Compound; Space group; Method; Mean density of states in a window of roughly ±0.4 eV centred on E_F [states/eV per atom]; DOS spin polarization near E_F [%]; Largest on-site spin moment [Bohr magnetons]
Ru11Co; Pmm2; rVV10; 0.987; -0.05; 0.753